Simulation summary

HSE06@PBE run on alpha-gallium(III) oxide(0001) surface in R-3c, 9.0 Å thick film finished: electron affinity χ = 3.57 eV; vs measured: Ga2O3 (β): electron affinity 4 eV (bulk)
PBEsol run on AuCo3Sn4 in P2/m finished: DOS within ~0.4 eV of EF = 0.747 states/eV per atom
PBEsol run on GeNi2Si(100) surface in Pmn2_1, 8.5 Å thick film (remark: doubtful: it includes the strain energy of another functional's geometry) finished: surface energy per unit area = 1.89 J m-2
PBE+D3(BJ) run on Sn3S5Se in Cm (remark: doubtful) finished: effective mass of electrons = 0.37 m0